DFT results

Task: estimate the PBEsol on r²SCAN geometries result for one impact of a neutral 5 eV Cl atom on bare Mo(110) surface (arriving at 90° to the surface plane, directed at a point 0.1 Å from the highest molybdenum atom, line of approach 0.10 Å from top Mo and 1.47 Å from Mo 2.1 Å down from the top, target at 0 K, as the force on the impinging particle reaches its maximum) (remark: not checked against measurements; one trajectory, not a mean).
Answer: E_pot − E_pot(slab at rest, projectile at ∞) 2.85 eV

Q: What does r²SCAN give for one impact of a neutral 25 eV Ar atom on bare Si(100), with buckled dimers (p(2×2)) (incident along the normal, on a line that passes 1.79 Å from Si at the top and 0.84 Å from Si 1.4 Å below the top, slab at 0 K, at the moment of the greatest force on the projectile) (remark: not checked against measurements; one trajectory, not a mean)?
A: The E_pot − E_pot(slab at rest, projectile at ∞) is 8.86 eV.

Q: What does r²SCAN give for one impact of a neutral 8 eV He atom on bare W(100) surface (incident along the normal, on a line that passes 0.42 Å from W at the top and 1.76 Å from W 1.5 Å below the top, slab at 0 K, at the moment of the greatest force on the projectile) (remark: not checked against measurements; one trajectory, not a mean)?
A: The E_pot − E_pot(slab at rest, projectile at ∞) is 7.33 eV.

Q: What does r²SCAN give for one impact of a neutral 30 eV Ar atom on graphite cut parallel to the (0001) plane (incident along the normal, on a line that passes 0.08 Å from C at the top and 1.36 Å from C at the top, slab at 0 K, at the moment of the greatest force on the projectile) (remark: not checked against measurements; one trajectory, not a mean)?
A: The E_pot − E_pot(slab at rest, projectile at ∞) is 15.48 eV.

Q: What does RPBE on r²SCAN geometries give for one impact of a neutral 35 eV Ar atom on ML MoS2 (incident along the normal, aimed at a point 0.1 Å from the middle of the widest gap between the top atoms, on a line that passes 1.73 Å from S at the top and 1.87 Å from S at the top, slab at 0 K, at the moment of the greatest force on the projectile) (remark: not checked against measurements; one trajectory, not a mean)?
A: The E_pot − E_pot(slab at rest, projectile at ∞) is 12.24 eV.

Task: estimate the r²SCAN+rVV10 on r²SCAN geometries result for one impact of a neutral 25 eV Ar atom on rearranged form of amorphous SiO2 with F (incident along the normal, on a line that passes 0.81 Å from F at the top and 1.47 Å from Si 1.3 Å below the top, slab at 0 K, at the moment of the greatest force on the projectile) (remark: not checked against measurements; one trajectory, not a mean; a learned potential made the glass).
Answer: E_pot − E_pot(slab at rest, projectile at ∞) 8.04 eV

Q: What does RPBE on r²SCAN geometries give for one impact of a neutral 4 eV Xe atom on bare Pt(111) surface (incidence angle 45° from the surface normal, impact parameters 0.94 and 1.90 Å to two top-layer Pt atoms, slab at 0 K, at peak force on the projectile) (remark: not checked against measurements; one trajectory, not a mean)?
A: The E_pot − E_pot(slab at rest, projectile at ∞) is 1.81 eV.

Q: What does r²SCAN give for one impact of a neutral 15 eV Ar atom on bare Cu(111) surface (incident along the normal, aimed at a point 0.1 Å from the middle of the widest gap between the top atoms, on a line that passes 1.36 Å from Cu at the top and 1.47 Å from Cu at the top, slab at 0 K, at the moment of the greatest force on the projectile) (remark: not checked against measurements; one trajectory, not a mean)?
A: The E_pot − E_pot(slab at rest, projectile at ∞) is 9.30 eV.

Task: estimate the r²SCAN+rVV10 on r²SCAN geometries result for one impact of a neutral 50 eV Ar atom on HfO2(-111) (monoclinic, clean surface) (incident along the normal, aimed at a point 0.1 Å from the highest Hf atom, on a line that passes 1.69 Å from O at the top and 0.10 Å from Hf 0.9 Å below the top, slab at 0 K, at the moment of the greatest force on the projectile) (remark: not checked against measurements; the pseudopotentials make the closest collision's repulsion too high; one trajectory, not a mean).
Answer: E_pot − E_pot(slab at rest, projectile at ∞) 41.19 eV

Q: What does r²SCAN+rVV10 on r²SCAN geometries give for one impact of a neutral 50 eV Ar atom on bare (100) face of Si0.5Ge0.5 reconstructed into a p(2×2) pattern of tilted dimers (incident at 75° from the normal, on a line that passes 1.98 Å from Ge at the top and 1.95 Å from Si 0.9 Å below the top, slab at 0 K, at the moment of the greatest force on the projectile) (remark: not checked against measurements; one trajectory, not a mean)?
A: The E_pot − E_pot(slab at rest, projectile at ∞) is 3.93 eV.

Q: What does RPBE on r²SCAN geometries give for one impact of a neutral 35 eV Ar atom on bare Ru(0001) surface (incident along the normal, aimed at a point 0.1 Å from the middle of the widest gap between the top atoms, on a line that passes 1.46 Å from Ru at the top and 1.58 Å from Ru at the top, slab at 0 K, at the moment of the greatest force on the projectile) (remark: not checked against measurements; one trajectory, not a mean)?
A: The E_pot − E_pot(slab at rest, projectile at ∞) is 19.59 eV.